DFT results

Formula & Case & Theory & Remark & Isotropic ¹⁷O hyperfine coupling [MHz] & Principal ¹⁷O hyperfine value (smallest in size) [MHz] & Principal ¹⁷O hyperfine value (middle in size) [MHz] & Principal ¹⁷O hyperfine value (largest in size) [MHz] \\
\hline
a-InGaZnO4 (cooling rate 3 K/ps) & O atom (neighbours Ga at 1.87 Å (which has 4 O), Zn at 2.13 Å (4 O), In at 2.27 Å (5 O), In at 2.53 Å (4 O); 1.94 Å from the defect) at an O vacancy (charge +1; the missing O was bonded to 2 In and 1 Zn; nearest metals In at 2.0 Å, In at 2.1 Å, Zn at 2.1 Å, Ga at 2.9 Å and Zn at 3.4 Å) & HSE06 on r2SCAN geometries & not checked against measurements; a learned potential made the glass; this form is never the stable one in HSE06 & -77.5 & -71.1 & -71.7 & -89.8 \\